Calculated properties

Compound, Space group, System, Method, Remark, Result
2-atom Mn cluster on the Cu(100) surface, -, "putative global minimum, unreacted with the surface", r2SCAN+rVV10, this method missed its lab check, energy gain per atom on clustering of isolated adatoms (positive if clustering is favourable) 0.15 eV; dissociation energy for loss of one atom as an isolated adatom 0.29 eV; mean adsorption energy per atom relative to free atoms (positive = exothermic) 2.97 eV
nitrogen vacancy near the SiO2/GaN(1-100) interface, -, "distance from interface 1 into GaN = 6.2 Å, 4 bonds to Ga", TASK, one site in one model; the same calculation in HSE06 missed its lab check, U_eff = E(q+1) + E(q−1) − 2E(q) at q = +2 -0.15 eV; U_eff = E(q+1) + E(q−1) − 2E(q) at q = +1 2.61 eV; U_eff = E(q+1) + E(q−1) − 2E(q) at q = 0 0.12 eV
β-Si3N4(0001) slab covered with 6.0 Cl/nm² and 6.0 NH/nm², -, "etch step (*N)2(*NH)SiCl + HF(g) + H2O(g) → (*N)2SiClF + *NH2 + H2O(g) (HF breaking the Si-N back bond (to *NH), with H2O as the proton's relay), 1.50 nm² surface cell", HSE06-D3(BJ)//r2SCAN+rVV10, r2SCAN+rVV10 missed its lab check on barriers; a lower path may exist; the path runs on past a lower adduct, activation energy from the adsorbed state 2.36 eV; transition-state energy relative to the separated reactants 1.69 eV; reverse activation barrier measured from an intermediate state 1.27 eV
α-quartz SiO2(0001) slab at a geminal hydroxyl coverage of 9.7 OH/nm², -, "etch step (*O)2SiF2 + ClF3(g) → (*O)SiF3 + *OClF2 (ClF3 breaking the Si-O back bond), 1.44 nm² surface cell", HSE06-D3(BJ)//r2SCAN+rVV10 with a CCSD(T) cluster correction, not checked against measurements, energy of adsorption before reaction (negative = favourable) -0.49 eV; E_rxn (product minus isolated reactants) 0.59 eV
wurtzite BeO, P63mc, "Sb migration by the interstitial mechanism, path: the lowest for long-range travel within one plane, charge -1", r²SCAN, a rival form or path lies close; not checked against measurements, "lowest principal component of the activation elastic dipole tensor, transition state minus the orientation average of the ground state (positive if the crystal expands) -12.3 eV; intermediate principal value of the saddle-point elastic dipole tensor relative to the orientation-averaged ground state (positive = expansive) -4.8 eV; largest principal value of the saddle-point elastic dipole tensor relative to the orientationally averaged ground-state dipole tensor (positive for lattice expansion) 24.7 eV"
monolayer WSe2, -, "etch step Cl2(g) → Cl (held as an anion, near the surface but with no covalent bond to it) + Cl (on 1 Se) (Cl2 breaking its Cl-Cl bond), 1.51 nm² surface cell", transition-state theory on rev-vdW-DF2//r2SCAN+rVV10, not checked against measurements, log10(r/s⁻¹) for barrier crossing per vacant site from the gas at 1 Torr and 25 °C -9.3; log10(r/s⁻¹) for barrier crossing per vacant site from the gas at 1 Torr and 250 °C -4.1; log10(r/s⁻¹) for barrier crossing per vacant site from the gas at 1 Torr and 600 °C -1.2; log₁₀[k(25 °C)/s⁻¹] for reaction from the adsorbed complex -4.4; log₁₀[k(250 °C)/s⁻¹] for reaction from the adsorbed complex 2.8; log₁₀[k(600 °C)/s⁻¹] for reaction from the adsorbed complex 6.6
the reaction HCl* → Cl* + H* on Si-terminated CoSi2(111) precovered with 5.4 N per nm², -, 1.12 nm² cell, harmonic transition-state theory on optB88-vdW//rev-vdW-DF2, "the same calculation in rev-vdW-DF2 missed its lab check on clean surfaces' barriers; the surface itself rearranges; the layer rearranges into a lower form than its reference; an adsorbed state may be short-lived; only a state on top of the layer, and a chemisorbed one may have been missed; counts from the reactant's rearranged layer; may include a further rebuilding of the surface; the layer is metastable", log10 of the forward rate constant in s⁻¹ at 200 °C 10.5; log10 of the forward rate constant in s⁻¹ at 300 °C 10.8; log10 of the forward rate constant in s⁻¹ at 400 °C 11.0
"Nb at the Cu/TaN coincidence phase boundary, (111) plane of Cu against the Ta-terminated (0001) plane of WC-type TaN", -, "interfacial solute density of one atom per 0.66 nm², 4:3 surface cells in coincidence at 30°, TaN side strained by -0.6% and -0.6%", GGA-PBEsol, "the same calculation in r2SCAN missed its lab check; an idealized interface, with no sites tried inside the TaN; the conductor would break within itself first", "solute-induced change in the work of separation per solute atom in the Rice-Wang model, solute on the TaN side after fracture (negative = embrittling) 0.87 eV"
amorphous indium-zinc oxide (1:2 In:Zn), -, "O atom (bonded to 4 Zn at 1.93 to 2.00 Å), quenched sample no. 3, free of defects", LAK on r2SCAN geometries, "such values missed their lab check; a learned potential made the glass; the sign means little, as η is near 1", C_Q (e²qQ/h) of ¹⁷O 1.90 MHz
rhombohedral LaAlO3, R-3c, "vacancy of La, net spin 3 μB at charge 0 and 2 μB at charge -1", DD-r2SCAN, the spin is unsure, charge-state transition level (0/1−) referenced to the VBM 1.02 eV; charge-state transition level (0/1−) under the CBM 5.22 eV
aqueous-phase scission of the silicon–germanium bond in Si(OH)3-Ge(SiH3)3 (a molecular model for SiGe) by the HF2⁻ ion, -, "3 additional explicit water molecules, 1 M etchant, associative mechanism", ωB97M-V/C-PCM//B3LYP-D4, this method missed its lab check; the change with temperature is unreliable; ωB97M-V's barriers for Ge and SiGe are far above those from measured etch rates, common logarithm of the transition-state theory (TST) rate per bond per second in 1 molar etchant at 80 °C 3.5
ZrN, Fm-3m, "cleavage on the (111) plane, cut between atomic planes 1.32 Å apart, with N outermost on one side and Zr on the other", r²SCAN, r2SCAN probably overstates the clean faces' magnetism, cleavage stress σ at an opening of 0.15 Å (unrelaxed) 22.8 GPa; cleavage stress σ at an opening of 0.3 Å (unrelaxed) 38.5 GPa; cleavage stress σ at an opening of 0.45 Å (unrelaxed) 48.2 GPa; cleavage stress σ at an opening of 0.6 Å (unrelaxed) 53.2 GPa; cleavage stress σ at an opening of 0.75 Å (unrelaxed) 54.7 GPa; cleavage stress σ at an opening of 0.8 Å (unrelaxed) 54.5 GPa
near-interface N_O in an a-Al2O3/a-InGaZnO4 stack, -, "2.6 Å from interface 2 in a-Al2O3, coordinated by 2 Al", HSE, one site in one model; a metastable level; the glass itself may hold the carrier; not converged with the cell's size; its depth differs with its charge; this method missed its lab check; includes rebonding, energy of the vertical +3 → +2 charge transition level measured from the valence band edge of amorphous InGaZnO4 3.17 eV; relaxation energy after the vertical transition from charge +3 to +2 2.65 eV; mass-weighted displacement ΔQ between charge states +3 and +2 8.9 amu^½ Å
MoSi2, I4/mmm, migration of the cadmium interstitial, PBEsol on r2SCAN geometries, "not checked against measurements; a lower, disordered structure isn't counted", "Em in the (001) plane 1.06 eV; upper bound on the barrier to 3D long-range migration, Em 3.45 eV"
P_Si–H complex near the SiO2/Si(001) interface (model 3), -, "z = 0.3 Å into Si, with z = 0 at interface 1", HSE, one site in one model; the passivant doesn't stay bonded at the defect; not checked against measurements, "ΔE_pass (molecular H2 reference, EF at Si midgap, negative if exothermic) -1.13 eV"
"monolayer of MoS2, then modified (added Cl: 2.9 per nm²)", -, "recoil ejection of MoCl3 from the surface, kick along the outward normal to the group MoCl3 as a whole, which has 2 Mo-S bonds to the surface and whose Mo lies 2.06 Å below the highest atom, 1.40 nm² cell at 0 K", HSE06 on r2SCAN geometries, not checked against measurements, energy required to fully detach neutral MoCl3 without re-optimisation of either fragment 3.27 eV
wurtzite ZnO, P63mc, "Cu on Zn's site next to Si on Zn's site, charge +2, spin 1/2, about C1 symmetry, nucleus: Cu with 3 O at 1.88 to 1.89 Å, part of the defect and with the most spin", HSE, -, Voronoi atomic spin population ρ 0.766 electrons; s contribution to the site's PAW-sphere spin magnetisation 0.006 electrons; site-projected net spin of p character (PAW sphere) 0.010 electrons; d-projected spin magnetization within the atom's PAW sphere 0.743 electrons
an adatom of Pt on free-standing monolayer 1T-PtS2, -, -, HSE, -, stable defect charge q (EF = midgap) 0.00 e; most positive stable charge state 1 e; minimum stable defect charge q_min -1 e
H/Si(001)-(2×1) (fully covered apart from the reacting sites), -, "band of the Ge-Si stretch of SiH3 bonded to Ge (mixed with the motion of the slab's own bonds; one mode per cell) at the reacting site after the step SiH3CH3(g) → SiH3* + CH3* (at the two atoms of one dimer (bare Si and bare Ge)), cell area 2.4 nm²", GGA-PBEsol, "not checked against measurements; the product may have lower forms; less sure, as it couples to atoms that were held", "integrated IR absorption intensity per cell, polarised along the surface normal 0.0 km/mol"
"CoSi-on-CoSi(100) thermal ALD (Co/Si-terminated starting surface, Co(CH2CHCH2)(CO)3 pulse, then SiHCl3 pulse, then H2 pulse)", -, "doses: 10 Pa for 2 s then 100 Pa for 10 s then 100 Pa for 10 s, with 5 s purges", a mean-field microkinetic model on r2SCAN+rVV10//rev-vdW-DF2 (worse than guessing on published processes), "this model missed its lab check; growth from the precursor alone may be false; the model has no sink for the precursor's carbon, so any that stays limits growth; some by-products' volatility is assumed; the slab's lower magnetic state isn't used; self-limited growth, off the film's composition, with solid SiO2 favoured", net Si loading per cycle at T = 200 °C 1.6 atoms/nm²
O2(ads) → 2 O(ads) on Rh(211) with 7.5 preadsorbed O atoms per nm², -, surface cell area 1.07 nm², optB88-vdW//rev-vdW-DF2, "the same calculation in rev-vdW-DF2 missed its lab check on clean surfaces' barriers; the layer rearranges into a higher form than its reference, and a lower one may exist; any barrier to entering the layer is left out; no saddle, as the path falls straight to the products", energy of the highest point on the proposed path relative to the gas-phase reactant -1.20 eV
pre-reaction complex for the gas-phase abstraction reaction MoOCl3 + SiCl3 → MoOCl2 + SiCl4, -, triplet electronic state, r2SCAN-D4//ωB97X-D3(BJ), not checked against measurements, enthalpy relative to the separated reactants at 298 K -46.9 kJ mol⁻¹
TiC, Fm-3m, Ar trapped at a vacancy of C, RPBE on rescaled r2SCAN geometries, "not checked against measurements; the lowest interstitial has a host atom off its site, which may take a high barrier to reach", log10 of the vacancy concentration per host atom required to trap 50% of the Ar at 100 °C -44.5; log10 of the vacancy concentration per host atom required to trap 50% of the Ar at 400 °C -24.1; log10 of the vacancy concentration per host atom required to trap 50% of the Ar at 800 °C -14.6
gas-phase ion-pair formation e⁻ + Mn(EtCp)(OH) → Mn(EtCp)⁺ + OH⁻ + e⁻, -, -, r2SCAN-D4//ωB97X-D3(BJ), not checked against measurements, thermochemical threshold at 0 K 9.08 eV